DFT results

At the r²SCAN level, an O atom (bonded to 4 In; to 4 In and 1 Zn without the defect; 2.61 Å from the defect) at an O vacancy holding one H (charge +1; as H on metal; the missing O was bonded to 2 In and 1 Ga; nearest metals Ga at 1.9 Å, In at 2.0 Å, In at 2.4 Å, Ga at 3.3 Å and Zn at 3.4 Å) in InGaZnO4 (amorphous, quench rate = 3 K/ps) (remark: not checked against measurements; a learned potential made the glass; without the cell's charged background, about 0.2 eV higher per unit of positive charge; with the core hole its sign may differ) shows an initial-state O 1s binding-energy shift (relative to its element's mean in the defect-free film) of 0.13 eV and an initial-state O 1s binding-energy shift (relative to the same atom without the defect) of 0.06 eV.